compound, symmetry, case, functional, remark, result
β-Ga2O3, C2/m, "Se on O's site, on the O site with 3 Ga neighbours at a mean 1.91 Å, net spin 0 μB at charge +2 and 1 μB at charge +1", HSE06 hybrid DFT, a lower electronic state was found; one charge is never the lowest (negative U); such values missed their lab check, "relaxation energy in charge state +2, from the equilibrium geometry of charge state +1 2.18 eV"
monoclinic HfO₂, #14, "nearest-neighbor Hᵢ–Sn_Hf pair, net spin 0 μB at charge -1 and 1 μB at charge -2, in a metastable form at charge -1", HSE06 hybrid DFT, one charge is never the lowest (negative U); the pair isn't bound at some charges; such values missed their lab check, "relaxation energy in charge state -1, from the equilibrium geometry of charge state -2 1.40 eV; mean number of phonons emitted (Huang–Rhys factor) on relaxing in charge state -1 from the charge -2 geometry 29; effective phonon energy ħΩ in charge state -1, along the -1/-2 configuration coordinate 44 meV; effective phonon energy ħΩ in charge state -2, along the -1/-2 configuration coordinate 35 meV"
c-Si, -, "nearest-neighbor Niᵢ–N_Si pair, net spin 0 μB at charge +1 and 1 μB at charge 0, in a metastable form at charge 0", DD-r²SCAN, such values missed their lab check, "relaxation energy in charge state +1, from the equilibrium geometry of charge state 0 0.27 eV; mean number of phonons emitted (Huang–Rhys factor) on relaxing in charge state +1 from the charge 0 geometry 16; effective phonon energy ħΩ in charge state +1, along the +1/0 configuration coordinate 16 meV; relaxation energy in charge state 0, from the equilibrium geometry of charge state +1 0.20 eV; mean number of phonons emitted (Huang–Rhys factor) on relaxing in charge state 0 from the charge +1 geometry 13; effective phonon energy ħΩ in charge state 0, along the +1/0 configuration coordinate 16 meV"
α-Al2O3, R-3c, "interstitial Cu, net spin 0 μB at charge +1 and 1 μB at charge 0", HSE06 hybrid DFT, one charge is never the lowest (negative U); such values missed their lab check, "relaxation energy in charge state +1, from the equilibrium geometry of charge state 0 1.98 eV; mean number of phonons emitted (Huang–Rhys factor) on relaxing in charge state +1 from the charge 0 geometry 45; effective phonon energy ħΩ in charge state +1, along the +1/0 configuration coordinate 38 meV; effective phonon energy ħΩ in charge state 0, along the +1/0 configuration coordinate 35 meV; photoluminescence linewidth at 0 K for recombination of a valence-band hole with the defect in charge state 0 0.72 eV"
4H-SiC, -, "nearest-neighbor S_C–Ge_Si pair, on the hexagonal site of C and the hexagonal site of Si, net spin 0 μB at charge +2 and 1 μB at charge +1", HSE06 hybrid DFT, the pair isn't bound at some charges; from an extrapolated curve; such values missed their lab check, "relaxation energy in charge state +1, from the equilibrium geometry of charge state +2 0.26 eV; mean number of phonons emitted (Huang–Rhys factor) on relaxing in charge state +1 from the charge +2 geometry 5.2"
wurtzite GaN, -, "nearest-neighbor Va_Ga–Ge_Ga pair, net spin 3 μB at charge +1 and 2 μB at charge 0", DD-r²SCAN, the spin is unsure; such values missed their lab check, "relaxation energy in charge state +1, from the equilibrium geometry of charge state 0 0.62 eV; mean number of phonons emitted (Huang–Rhys factor) on relaxing in charge state +1 from the charge 0 geometry 15; effective phonon energy ħΩ in charge state +1, along the +1/0 configuration coordinate 35 meV; relaxation energy in charge state 0, from the equilibrium geometry of charge state +1 0.57 eV; mean number of phonons emitted (Huang–Rhys factor) on relaxing in charge state 0 from the charge +1 geometry 14; effective phonon energy ħΩ in charge state 0, along the +1/0 configuration coordinate 36 meV"